First-principles data

gas-phase reaction Al(EtCp)(CH3)2 → AlH(CH3)2 + cyclo[C(CHCH3)CHCHCHCH]
functional: RPBE//PBE0-D3(BJ)
remark: the same calculation in ωB97M-V missed its lab check
reaction enthalpy at 298 K: 116.7 kJ mol⁻¹

the gas-phase reaction SeMe2 + H2O → SeMe(OH) + CH4
functional: CCSD(T)//PBE0-D3(BJ)
remark: not checked against measurements
reaction enthalpy at 298 K: 54.2 kJ mol⁻¹

the gas-phase reaction Si(NHEt)(OMe)3 → SiH(OMe)3 + HN=CHMe
functional: ωB97M(2)//PBE0-D3(BJ)
remark: not checked against measurements
reaction enthalpy at 298 K: 162.4 kJ mol⁻¹

gas-phase reaction Zr(vinyl)4 → ZrH(vinyl)3 + C2H2
functional: ωB97M-V//PBE0-D3(BJ)
remark: not checked against measurements
reaction enthalpy at 298 K: 170.7 kJ mol⁻¹
ΔG_rxn at 298 K and 1 bar: 135 kJ mol⁻¹
ΔG_rxn at 500 K and 1 bar: 109 kJ mol⁻¹
ΔG_rxn at 700 K and 1 bar: 83 kJ mol⁻¹

the gas-phase abstraction WCl5 + CH3 → WCl4 + CH3Cl
functional: PBE0-D3(BJ)//ωB97X-D3(BJ)
remark: the same calculation in ωB97M-V missed its lab check on transition metals' reaction enthalpies; strong spin-orbit coupling is left out
enthalpy of reaction at 298 K: -93.2 kJ mol⁻¹

gas-phase reaction Si(CH3)3(OC(CF3)(CHC(CF3)(O))) → Si(CH3)3(OH) + CF3CCC(CF3)O
functional: r2SCAN-D4//PBE0-D3(BJ)
remark: not checked against measurements
reaction enthalpy at 298 K: 199.5 kJ mol⁻¹

gas-phase reaction TiBr4 + NH3 → TiBr3(NH2) + HBr
functional: PBE0-D3(BJ)
remark: not checked against measurements
reaction enthalpy at 298 K: 65.2 kJ mol⁻¹
ΔS of reaction at T = 298 K and p = 1 bar: 32 J/(mol K)

gas-phase reaction Ta(NEt2)5 + NH3 → Ta(NH2)(NEt2)4 + HNEt2
functional: ωB97M-V//PBE0-D3(BJ)
remark: not checked against measurements
reaction enthalpy at 298 K: -6.3 kJ mol⁻¹
ΔG_rxn at 298 K and 1 bar: -24 kJ mol⁻¹
ΔG_rxn at 500 K and 1 bar: -35 kJ mol⁻¹
ΔG_rxn at 700 K and 1 bar: -47 kJ mol⁻¹

the gas-phase reaction SiH3(NMe2) + NH3 → SiH3(NH2) + HNMe2
functional: PBE0-D3(BJ)
remark: not checked against measurements
reaction enthalpy at 298 K: 4.2 kJ mol⁻¹
ΔS of reaction at T = 298 K and p = 1 bar: 17 J/(mol K)

gas-phase reaction Ti(N(CH3)2)3Cp → Ti(N(CH3)2)3 + Cp
functional: rev-vdW-DF2//PBE0-D3(BJ)
remark: not checked against measurements
reaction enthalpy at 298 K: 341.8 kJ mol⁻¹

gas-phase reaction SeHEt → SeH2 + C2H4
functional: r2SCAN-D4//PBE0-D3(BJ)
remark: not checked against measurements
reaction enthalpy at 298 K: 92.7 kJ mol⁻¹

the gas-phase reaction Nb(OEt)5 → NbH(OEt)4 + MeCHO
functional: PBE0-D3(BJ)
remark: not checked against measurements
reaction enthalpy at 298 K: 187.5 kJ mol⁻¹
ΔS of reaction at T = 298 K and p = 1 bar: 182 J/(mol K)

the gas-phase protolysis TiCl4 + HCOOH → Ti(HCOO)Cl3 + HCl
functional: PW6B95-D3(BJ)//ωB97X-D3(BJ)
remark: the same calculation in ωB97M-V missed its lab check on transition metals' reaction enthalpies
enthalpy of reaction at 298 K: 22.2 kJ mol⁻¹

formation of Ru(NH2)2(CO)3 from Ru(CO)3 and N2H4 by gas-phase oxidative addition
functional: CCSD(T)//ωB97X-D3(BJ)
remark: the same calculation in ωB97M-V missed its lab check on transition metals' reaction enthalpies
enthalpy of reaction at 298 K: -244.9 kJ mol⁻¹

gas-phase reaction SbH2(NMe2) → SbH3 + MeN=CH2
functional: PBE0-D3(BJ)
remark: not checked against measurements
reaction enthalpy at 298 K: 80.0 kJ mol⁻¹
ΔS of reaction at T = 298 K and p = 1 bar: 148 J/(mol K)

gas-phase reaction RhI3 → RhI2 + I
functional: CCSD(T)//PBE0-D3(BJ)
remark: not checked against measurements; a large T1 diagnostic; the program warned about an electronic state; a ground state's spin is unsure
reaction enthalpy at 298 K: 196.0 kJ mol⁻¹